Computed values

Formula & Symmetry & Functional & Formation energy per atom [eV atom⁻¹] & measured \\
\hline
La3Si3Sb & Cmcm & r2SCAN meta-GGA & -0.93 & - \\
NaOH·H2O & C2/m & r2SCAN+rVV10 & -1.28 & NaOH(H2O) (Pbca): formation enthalpy -732.7 kJ/mol, or -1.266 eV/atom (298 K) \\
CoAgAs & Pnma & r2SCAN+rVV10 & 0.06 & - \\
Ti3MnFe2N & F-43m & r2SCAN meta-GGA & -0.70 & - \\
CuPtO2 & Cmme & r2SCAN+U & -0.71 & - \\
Ba2GaO3 & P21 & r2SCAN meta-GGA & -2.51 & - \\
SrMn2P2 & P-3m1 & r2SCAN+rVV10 & -0.98 & - \\
Cu3AsTe4 & I-42m & r2SCAN+rVV10 & -0.04 & - \\
Zn3In2N4 & P63/mmc & r2SCAN meta-GGA & 0.00 & - \\
CuAl3O6 & Ia-3 & r2SCAN meta-GGA & -2.57 & - \\
HgBeSe2 & Pca21 & r2SCAN+rVV10 & -0.57 & - \\
CuFeInO4 & P2/m & HSE06+D3 & -1.39 & - \\
BaCa2O3 & P21/m & r2SCAN meta-GGA & -3.02 & - \\
NiTe2O5 & Pnma & r2SCAN+U & -1.20 & - \\
Ni7IrTa4Te8 & Cm & r2SCAN meta-GGA & -0.39 & - \\
Pt3AgO & P2/m & r2SCAN meta-GGA & -0.15 & - \\